Calculated properties

PET-OMat-S (machine-learned potential) predicts that InGaNAs (R3m) has a lowest optical phonon at the zone centre (negative if imaginary) of 31.41 cm⁻¹.
r2SCAN+D3(BJ) gives PbSnI6 (R3) a mean electron effective mass of 0.89 m_e.
PBEsol predicts that B2 RuAl (Pm-3m) has a density of states within about 0.2 eV of the Fermi level of 0.785 states/eV per atom and a mean Fermi velocity of 5.629 10⁵ m/s.
PBE gives In2SbCl (R-3m) a density of states within about 0.2 eV of the Fermi level of 0.465 states/eV per atom.
r2SCAN+rVV10 gives CrBr3 (R-3) (-1.5% biaxial strain in the (0001) plane) a net magnetic moment of 0.8 μB/atom. As measured, unstrained CrBr3 (BiI3 type, R-3) has a saturation moment per atom of 0.75 μB (saturation magnetization, easy axis c).
PBEsol predicts that Li18Pb5Si3 (P3m1) (remark: doubtful: it includes the strain energy of another functional's geometry) has a formation energy of -0.3 eV/atom.
PBEsol gives Cd2Bi (P6_3/mmc) a density of 9.490 g/cm³, a mean distance to the nearest neighbour of 3.052 Å, a lattice constant a of 5.359 Å, a lattice constant c of 6.104 Å and a mean distance from the Cd site to its first shell of neighbours of 3.344 Å.
HSE06@PBE predicts that Cd2ZnCl6 (C2/m) (-0.8% biaxial strain in the (010) plane) has a theoretical band gap of 4.9 eV.
MACE-MPA-0 (machine-learned potential) predicts that Co2NiCu (Cm) has a volume of 11 Å³/atom.
r2SCAN gives IrPt7Si8 (Pm) a shortest distance from Pt to its first shell of neighbours of 2.409 Å and a longest distance from Pt to its first shell of neighbours of 2.946 Å.
r2SCAN predicts that Mg2CdCaS4 (Cm) has a volume of 25 Å³/atom.
PET-OMat-S (machine-learned potential) gives Ag4Te3 (R-3m) a shear modulus (Hill average) of 10.28 GPa, a Young's modulus (Hill average) of 29.10 GPa, an elastic constant C11 of 70.23 GPa, an elastic constant C12 of 54.07 GPa, an elastic constant C13 of 49.55 GPa and an elastic constant C33 of 70.11 GPa.